DFT results

Q: What does PBEsol give for a (010)-oriented surface of sinoite (disilicon dinitride oxide) (11.0 Å thick film)?
A: The surface energy per unit area is 2.17 J m-2.